NdPtI [P-3m1] was studied in r²SCAN+rVV10, where its E_form equals -1.36 eV atom⁻¹. Ga7AlSb8 [F-43m] was studied in strained cells' stresses (r²SCAN+rVV10), where its AMSET input longitudinal modulus equals 102 GPa.